DFT results

formula, space group, system, experiment, method, remark, result
ordered GaSe0.5S0.5, "R3m, rhombohedral", -, -, r²SCAN+rVV10, -, bulk modulus K 34 GPa
O4 Ti1 W1, "P21/c, monoclinic", -, -, r²SCAN, -, volume 10.7 Å3/atom
Cr1 N9 Ta17, "P1, triclinic", -, -, "PBEsol+DMFT at 600 K, paramagnetic", -, DMFT mass enhancement 1/Z 1.30; Sommerfeld constant per formula unit calculated within DMFT 38.4 mJ/(mol K²); equal-time local moment from DMFT 2.4 Bohr magnetons; DMFT persistent local moment 1.24 Bohr magnetons; DMFT gap in the paramagnetic phase 0.0 eV
Ca1 Cd1 O3 Te1 V1, "P21, monoclinic", -, -, r²SCAN, -, volume 20.4 Å3/atom
ordered AlSb0.8P0.2, "I-4, tetragonal", -, -, r²SCAN+rVV10, -, volume 27.1 Å3/atom
Cu3 O5 V1, "C2/m, monoclinic", -, -, r²SCAN+U, the magnetic order is undecided, maximum local magnetic moment 0.56 Bohr magnetons; magnetization 0.00 T; magnitude of the spin polarization at the Fermi level 0.00 %; ferromagnetic stabilization energy relative to the lowest competing magnetic order -3.8 meV per magnetic atom
Fe17 O24, "Pm, monoclinic", -, -, r²SCAN+U, -, ΔEf -1.63 eV/atom
Cr2Ga3Si, Aem2, -, -, r²SCAN, -, net spin moment 0.00 μB per atom
La2 O5 Zr1, "C2/c, monoclinic", -, -, r²SCAN, -, net spin moment 0.00 μB per atom
InAlNbSe5, P1, -, -, r²SCAN+rVV10, -, calculated electronic band gap 0.00 eV
Nb1 Ti1 Y1, "I4/mmm, tetragonal", -, -, r²SCAN, -, net spin moment 0.00 μB per atom
MoTe, C2/m, -, -, r²SCAN, -, net spin moment 0.00 μB per atom
B12 Hf1 Os3 Zr8, "Pmm2, orthorhombic", -, -, r²SCAN, -, G 176 GPa; elastic modulus 423 GPa
B11 P1 Si2, "Cmc21, orthorhombic", -, -, "diffusion Monte Carlo on cohesion (with LDA's fixed nodes, against r²SCAN)", -, DMC correction to the cohesive energy -0.13 eV/atom
Cu4 Ge1 O6, "C222, orthorhombic", -, -, r²SCAN+U, -, volume 11.3 Å3/atom
alpha-TiO, -, -, "formation enthalpy -542.7 kJ/mol (monoclinic, 298 K)", r²SCAN+U, -, ΔEf -2.60 eV/atom
As2 Ba4 Te1, "Cc, monoclinic", "light: 638, lifetime: 1, gap: HSE06, bands: semilocal", -, "HSE06, with r²SCAN's spin-orbit correction", -, calculated bandgap of the PV cell absorber 1.67 eV
Br3 Cs4 Si1, "I-43m, cubic", -, -, r²SCAN, -, mass density 3.52 g/cm³; formation energy ΔEcp relative to the most competing phases 36 meV atom⁻¹; cohesive energy 2.95 eV/atom
Mn5 Te8, "F-43m, cubic", -, -, r²SCAN, -, G 13 GPa; elastic modulus 35 GPa
cubic SrVO3, Pm-3m, -, -, r²SCAN+rVV10, -, ΔEf -3.11 eV/atom
Mn3 Ni1 Zr2, "P63/mmc, hexagonal", "double counting: fixed, bands: r2scan, kelvin: 600", -, "r²SCAN+DMFT at 600 K with a fixed double counting, paramagnetic", -, DMFT gap in the paramagnetic phase 0.0 eV; largest persistent on-site moment along one axis in the paramagnetic DMFT solution 1.64 Bohr magnetons; highest DMFT-calculated instantaneous local moment along the quantization axis 2.60 Bohr magnetons
Y6B, R-3, no spin, -, r²SCAN, -, ΔEf 0.05 eV/atom
NiPtS2, Pm, -, -, r²SCAN+rVV10, -, ΔEf -0.48 eV/atom
Al2 O5 Ta1, "P1, triclinic", -, -, r²SCAN, -, mass density 6.81 g/cm³; formation energy ΔEcp relative to the most competing phases 67 meV atom⁻¹; cohesive energy 6.77 eV/atom
F3 Mo1(110) surface, "Pm-3m, cubic", -, -, r²SCAN+U, -, surface formation energy 1.00 J/m^2
Zr2Ir3Pt3, Pmmm, -, -, GGA-PBEsol, -, volume 15.5 Å3/atom
Cr3 S12 Y2, "P-1, triclinic", -, -, HSE, -, calculated electronic band gap 0.85 eV
Fe1 Ga2 Ir3 Mn6, "I-4m2, tetragonal", -, -, r²SCAN, -, ΔEf -0.40 eV/atom
PdTiO3, Cmmm, -, -, HSE, -, calculated electronic band gap 0.79 eV
O5 V2 Zr1, "Cmc21, orthorhombic", -, -, r²SCAN+U, -, ΔEf -2.95 eV/atom
Al1 C2 V3, "P63/mmc, hexagonal", -, -, r²SCAN, -, volume 10.9 Å3/atom
Mg2AsBr, I-42d, -, -, r²SCAN, -, G 10 GPa; elastic modulus 27 GPa